Within a fit to the RPA's screening (on r²SCAN's bands), rhombohedral CaMgTe2 in R-3m, #166 is found to have a screening parameter μ of 1.18 Å⁻¹.
AgGa6Br6Cl5 in P1 was studied in a fit to the RPA's screening (on r²SCAN's bands), where its screening parameter μ equals 1.15 Å⁻¹.